First-principles data

When atomic B on Ir(211) is calculated with rev-vdW-DF2, the shortest interfacial B–Ir bond, adsorbate B to surface Ir is 2.09 Å.